Computed values

We ran LAK on r²SCAN geometries on an In atom (bonded to 5 O at 2.06 to 2.17 Å) in a-In–Ga–Zn–O with cation ratio In:Ga:Zn = 2:1:1 (defect-free, quenched sample 1) (remark: such values missed their lab check, which had only other elements; a learned potential made the glass) and found that its quadrupole coupling C_Q of ¹¹⁵In is -168 MHz.

When Pt(MeCp)Me3 adsorbed on bare NiAl(110) (coverage 1.08 per nm², intact) is calculated with rev-vdW-DF2 (remark: the same calculation in r2SCAN+rVV10 missed its lab check), the adsorption energy (negative if bound) is -0.64 eV.

We ran PBE0-D3(BJ)//ωB97X-D3(BJ) on the product complex of the gas-phase protolysis Cu(Me-amd) + CH3OH → Cu(CH3O) + HMe-amd (singlet; HMe-amd: N,N'-dimethylacetamidine, Me-amd: N,N'-dimethylacetamidinate) (remark: not checked against measurements) and found that its enthalpy at 298 K relative to the separated reactants is -139.9 kJ/mol.

When the gas-phase reaction ZrCl3(SMe) → ZrCl3 + SMe is calculated with r²SCAN-D4//PBE0-D3(BJ) (remark: not checked against measurements), the bond dissociation enthalpy at 298 K is 343.7 kJ/mol.

When the reaction O-InMe2* + H2O + H2O → O-InMe(OH)* + CH4 + H2O (co-reactant's ligand exchange; following O-H* + InMe3 → O-InMe2* + CH4; the grafted In is bonded to one O and one OH of the surface) on hydroxylated α-cristobalite SiO<sub>2</sub>(101) with 4.9 single silanols per nm² (1.63 nm² cell) is calculated with ωB97M-V//r²SCAN+rVV10 with a CCSD(T) cluster correction (remark: r2SCAN+rVV10 missed its lab check on barriers), the activation barrier (from the adsorbed state) is 1.41 eV, the transition-state energy (relative to the separated reactants) is 0.18 eV, the reverse barrier (from the adsorbed products) is 2.05 eV and the overall barrier (largest rise from any state to a later one, desorption included) is 1.41 eV.

When the gas-phase dissociative electron attachment e⁻ + Hf(iPr)Cl3 → HfCl3 + iPr⁻ is calculated with r²SCAN-D4//ωB97X-D3(BJ) (remark: not checked against measurements), the thermochemical threshold energy at 0 K is 3.23 eV.

When an O vacancy with added 2 F near the interface of amorphous Al2O3 on amorphous InGaZnO4 (5.1 Å into the amorphous Al2O3 from interface 2) is calculated with DFT (r2SCAN) (remark: one site in one model; includes a wider rearrangement of the stack; a lower structure may be missing; not checked against measurements), the binding energy (positive if bound) relative to 2 free F atoms (Fermi level at the VBM of amorphous InGaZnO4) is 5.05 eV, the binding energy (positive if bound) relative to 2 free F atoms (Fermi level at mid-gap of amorphous InGaZnO4) is 6.56 eV and the binding energy (positive if bound) relative to 2 free F atoms (Fermi level at the CBM of amorphous InGaZnO4) is 8.07 eV.

We ran HSE06 on r²SCAN geometries on an O atom (bonded to 3 Ga; to 3 Ga and 1 Zn without the defect; 3.07 Å from the defect) at an O vacancy (charge +2; the missing O was bonded to 1 In and 2 Ga; nearest metals Ga at 2.4 Å, In at 2.5 Å, Ga at 2.9 Å, Ga at 2.9 Å and Ga at 3.3 Å) in amorphous In-Ga-Zn oxide (In:Ga:Zn = 1:4:1) (remark: such values missed their lab check; a learned potential made the glass) and found that its quadrupole coupling C_Q of ¹⁷O is 4.94 MHz.

We ran HISS on Tc on Ga's site in InGaZnO4 in P2/m (with its cations ordered, net spin 2 μB at charge +2 and 3 μB at charge +1) and found that its mass-weighted displacement ΔQ between the charge states (+2/+1) is 2.89 amu^½ Å and its largest displacement of an atom between the charge states (+2/+1) is 0.19 Å.

We ran HSE06 on r²SCAN geometries on an O atom (bonded to 1 In, 1 Ga and 2 Zn at 1.84 to 2.38 Å) in a-In–Ga–Zn–O with cation ratio In:Ga:Zn = 5:1:6 (defect-free, quenched sample 1) (remark: such values missed their lab check; a learned potential made the glass) and found that its quadrupole coupling C_Q of ¹⁷O is -3.79 MHz.

When yttrium-doped wurtzite Al<sub>0.75</sub>Sc<sub>0.25</sub>N (16.7% of cation sites) ((0001) film at +3% biaxial strain, one quasi-random Al28Sc12Y8N48 cell, lowest unconstrained path found for polarization reversal in 48 formula units) is calculated with DFT (LDA) (remark: not checked against measurements), the switching barrier is 27.3 meV per formula unit.

When Cu migration by the vacancy mechanism in V2AlC in P63/mmc (on Al's site, paired with a vacancy of Al) is calculated with DFT (r2SCAN), the magnetic moment of Cu (in the lowest state) is 0.0 μB, the relaxation volume (in the lowest state) is -2.1 Å³, the shortest Cu-V distance (in the lowest state) is 2.73 Å and the shortest Cu-Al distance (in the lowest state) is 2.79 Å.

We ran HISS on As<sub>Si</sub>-C<sub>i</sub> in diamond cubic silicon in #227 (net spin 0 μB at charge +1 and 1 μB at charge 0, in a metastable form at charge 0) (remark: such values missed their lab check) and found that its emission width at 0 K (electron capture at charge +1) is 0.05 eV and its emission width at 0 K (hole capture at charge 0) is 0.16 eV.

When the aqueous cleavage of the B-N bond of B(NH2)(OH)-NHB(NH2)2 (a cluster model of boron nitride) by HF with H3O⁺ (3 further explicit waters, etchant at 1 mol/L, its parts already together, associative path) is calculated with ωB97M-V/SMD//B3LYP-D4 (remark: this method missed its lab check; probably overstates the barrier, as another protonated group would leave first; rough, as its top isn't a saddle), the gas-phase electronic part of the Gibbs energy barrier at 25 °C is 63.3 kJ/mol, the continuum solvation part of the Gibbs energy barrier at 25 °C is 18.1 kJ/mol, the zero-point part of the Gibbs energy barrier at 25 °C is -10.4 kJ/mol, the thermal enthalpy part of the Gibbs energy barrier at 25 °C is 0.4 kJ/mol and the entropic (-TΔS) part of the Gibbs energy barrier at 25 °C is -1.0 kJ/mol.

When ruthenium adsorption system on fcc iridium (100) with one adsorbed atom per cell (118 Å² surface cell) is calculated with DFT (r2SCAN), the mean Ir-Ru bond length between added atoms and the substrate is 2.68 Å.

We ran rev-vdW-DF2 on CH<sub>3</sub>C(C)CH<sub>2</sub>* → CH<sub>3</sub>C(C)CH* + H* on Ru(0001) (remark: this method missed its lab check) and found that its activation barrier from the adsorbed reactant is 0.34 eV.

When a substrate-free ultrathin film of anatase-type TiO<sub>2</sub> (parent space group I41/amd, (101) orientation, 3 cation layers) (bare) is calculated with HSE06 on r²SCAN+rVV10 geometries (remark: not checked against measurements; these methods wrongly put other TiO2 phases below rutile), the energy relative to the bulk rutile (P42/mnm) phase is 136.2 meV per cation and the energy of the crystal that it was cut from relative to the bulk rutile (P42/mnm) phase is -91.7 meV per cation.

We ran r²SCAN+rVV10 on a shorted capacitor of polar (Pca21) Hf0.5Zr0.5O2 (001) between Mo(110) electrodes (8 cation planes thick, ordered alloy, bcc Mo strained to fit the film, abrupt single-domain model, polarization counted from cubic fluorite, polarized from bottom to top, with one O vacancy in the outermost layer at the bottom interface, one per 79 Å², neutral cell, planes counted from the interface that the polarization points away from) (remark: not checked against measurements) and found that its out-of-plane polar cation-anion offset in cation plane 2 is 0.28 Å, its out-of-plane polar cation-anion offset in cation plane 3 is 0.29 Å, its out-of-plane polar cation-anion offset in cation plane 4 is 0.29 Å, its out-of-plane polar cation-anion offset in cation plane 5 is 0.29 Å, its out-of-plane polar cation-anion offset in cation plane 6 is 0.29 Å and its out-of-plane polar cation-anion offset in cation plane 7 is 0.29 Å.

When ZrO<sub>2</sub> + 3.12 at.% Pb (cation basis), orthorhombic Pbca, antipolar, with 1.56% of O sites empty to balance the dopant charge (stress-free, one quasi-random Zr31PbO63 cell) is calculated with DFT-PBEsol (remark: not checked against measurements), the shortest edge of the pseudocubic cell is 5.017 Å, the middle edge of the pseudocubic cell is 5.093 Å and the longest edge of the pseudocubic cell is 5.263 Å.

We ran DFT-PBEsol on a 5-atom tungsten cluster supported on β-Si<sub>3</sub>N<sub>4</sub>(10-10) bearing 4.5 NH<sub>2</sub> and 4.5 NH per square nanometre (lowest form found, unreacted with the surface) (remark: the same calculation in r2SCAN+rVV10 missed its lab check; rests on an intact structure that is metastable against reacting with the surface) and found that its energy per atom relative to the bulk metal is 3.40 eV, its binding energy per atom against free atoms (positive if bound) is 5.75 eV and its energy to split into adsorbed clusters of 3 and 2 atoms is 6.73 eV.

When a vacancy of S beside a vacancy of S across the layer in free-standing monolayer GeS (puckered) is calculated with dielectric-dependent range-separated hybrid r²SCAN (remark: the defect holds the carrier little better than the perfect sheet does; an unsure charge correction; such values missed their lab check), the transition level above valence band (+2/+1) is -0.01 eV, the transition level below conduction band (+2/+1) is 3.47 eV and the transition level relative to the vacuum level (+2/+1) is -6.15 eV.

We ran DD-RSH-CAM on the point defect Ru<sub>In</sub> in bixbyite indium oxide (on the 8a site with 6 O neighbours at a mean 2.18 Å) and found that its emission width at 300 K (hole capture at charge +1) is 0.60 eV.

We ran ωB97M-V/C-PCM//B3LYP-D4 on aqueous-phase Si–N bond breaking by HF in silicon nitride modeled by the Si(NH<sub>2</sub>)<sub>2</sub>F-NHSiH<sub>3</sub> cluster (4 further explicit waters, etchant at 1 mol/L, associative path) (remark: this method missed its lab check) and found that its Gibbs energy of the reactant complex relative to the separated reactants (25 °C) is 20.7 kJ/mol, its Gibbs energy of the first transition state relative to the separated reactants (Si-F forms, 25 °C) is 31.6 kJ/mol, its Gibbs energy of the first intermediate relative to the separated reactants (adduct, 25 °C) is -41.7 kJ/mol, its Gibbs energy of the second transition state relative to the separated reactants (Si-O forms, 25 °C) is 15.4 kJ/mol, its Gibbs energy of the second intermediate relative to the separated reactants (adduct, 25 °C) is 5.8 kJ/mol and its Gibbs energy of the third transition state relative to the separated reactants (2 H transfers, 25 °C) is 20.2 kJ/mol.

When the reaction Ru(tmm)* → Ru* + tmm* on Ru/Si-terminated CsCl-type RuSi(110) (tmm: trimethylenemethane) is calculated with optB88-vdW//rev-vdW-DF2 (remark: this method puts whole depositions too far uphill), the reaction energy (each species adsorbed separately) is 0.77 eV.